## Mg2SSe (P3m1), (11-20) surface, 8.3 Å film
PBE results
mean nearest-neighbour (NN) spacing: 2.451 Å
geometric slab thickness excluding atomic radii: 6.793 Å
closest atom–atom distance: 2.369 Å